When Zr15SbO7N17 (P1) is calculated with r2SCAN meta-GGA, the formation enthalpy is -2.16 eV per atom.